Ge [Fd-3m], Frank partial of vacancy type, Burgers vector 1/3⟨111⟩, line along ⟨110⟩, fault plane (111), lowest core structure found, dipole array with cores 16 Å apart by r²SCAN (remark: not checked against measurements; the cell has little or no gap, so it may not be converged) → shortest Ge-Ge bond length at the dislocation core 2.38 Å, largest Ge–Ge bond distance in the core region 2.67 Å